mTASK predicts that Cs$_2$Sr$_2$PAs (space group P4mm) has an orientationally averaged effective hole mass (harmonic average) of 1.248 m_0.
r2SCAN meta-GGA predicts that La$_2$W$_4$PbSiGe$_2$C$_2$ (space group I4mm) has a heat of formation of -0.24 eV per atom.